Calculated properties

We ran HSE06 on Hf2Sn (Cmmm, no. 65) (+1% (100) biaxial strain) (remark: without LO-TO splitting) and found that its top zone-centre optical mode is 173 1/cm.